Computed values

Calculations on a cesium-for-rubidium substitution (Cs_Rb) in Rb2AsH [Cmcm, orthorhombic] (1 of 16 replaced) with DD-RSH-CAM yield a calculated largest gap near EF of 2.533 eV and a calculated HOMO-LUMO gap of 2.533 eV.

With HSE06, we obtain for URh2Ge2(100) surface [P4/nmm, tetragonal] (t_film = 6.2 Å) (remark: not the ground state) a calculated bandgap energy of 0.0 eV. Experimentally, bulk URh2Ge2 (phase not stated) has a band gap of 0 eV (a metal, no gap).

Calculations on LaAu2ZnGa2(11-20) surface [P-3m1, trigonal] (t_film = 6.6 Å) with r2SCAN yield a calculated bandgap energy of 0.0 eV.

With HSE06+D3(BJ), we obtain for a sheet of MnS2O6F2 [P-3] (2 layers) a directional harmonic mean hole mass ⟨1/mh*⟩⁻¹ of 2.728 mₑ and a largest local spin magnetic moment μ_spin of 4.479 μB.

With HSE06, we obtain for a bromine-for-oxygen substitution (Br_O) (next to 1 Sn) in Ruddlesden-Popper dibarium stannate [I4/mmm, tetragonal] (1 of 20 replaced) (remark: doubtful: it includes the strain energy of another functional's geometry) a ΔE_sub of 3.9 eV.

Calculations on a copper-for-cobalt substitution (Cu_Co) (site 1 of 2) in MgCo [Fd-3m, cubic] (1 of 12 replaced) with HSE06 yield an average DOS within approximately ±0.4 eV of the Fermi level of 0.282 states/eV per atom, a spin polarization ratio near the Fermi energy of 3.02 %, a net μ_spin per cell of 21.06 μB and a largest local spin magnetic moment μ_spin of 2.115 μB.

Calculations on In4GaP5(100) surface [I-4, tetragonal] (t_film = 9.1 Å) with PBEsol yield a calculated minimum direct band gap of 0.933 eV. Measurements on bulk Ga0.2In0.8P (alloy, F-43m) find a band gap of 1.54 eV (single crystal, 300 K, direct, absorption).

Calculations on diindium tritelluride(10-11) surface [R-3c, rhombohedral] (t_film = 12.2 Å) with r2SCAN yield an IP of 5.3 eV.

Calculations on half-Heusler TiPtGe with r2SCAN+D3(BJ)-ATM yield a calculated largest gap near EF of 1.099 eV and a calculated HOMO-LUMO gap of 1.099 eV.

With LDA, we obtain for YSc4In3N8 [C2/m, monoclinic] a calculated largest gap near EF of 0.944 eV and a calculated HOMO-LUMO gap of 0.944 eV.

With r2SCAN, we obtain for a (100)-oriented film of Y2Zn2Al (thickness: approx. 10 Å, indexing: ordered cell) a calculated bandgap energy of 0.0 eV.

With rVV10, we obtain for NbW2S3Te2Se [Cm, monoclinic] an average DOS within approximately ±0.4 eV of the Fermi level of 0.384 states/eV per atom and a NbW2S3Te3–NbW2S3Se3 mixing energy (Cm endmembers as reference) of 4.202 meV/atom.

With r2SCAN, we obtain for the (100) surface of Cu8As [I4/mmm] (7.7 Å film) an average distance from each atom to its closest neighbor of 2.444 Å, a film thickness (nucleus to nucleus) of 6.215 Å and a minimum atomic pair distance r_min of 2.395 Å.

Calculations on BeZn4S5(11-20) surface [R3m, rhombohedral] (t_film = 5.6 Å) with GAM (remark: doubtful: it includes the strain energy of another functional's geometry) yield a surface formation energy of 0.4 J/m2.

With PBEsol+DMFT, we obtain for an iron-for-chromium substitution (Fe_Cr) (site 1 of 2) in Cr4BiSe8 [R-3m, rhombohedral] (1 of 8 replaced) a long-time d-shell moment in the paramagnet (maximum over sites) of 3.176 μB and a largest unscreened (instantaneous) d-shell local moment of 3.416 μB.

Calculations on Y4ScAs5(001) surface [I4/m, tetragonal] (t_film = 8.5 Å) with HLE17 yield an average DOS within approximately ±0.2 eV of the Fermi level of 0.031 states/eV per atom.